DFT results

gaseous MoO2Cl(NH2)⁺, doublet, cation of: amidochlorodioxomolybdenum by ωB97X-D3(BJ) → O–Mo–O interatomic angle 107 °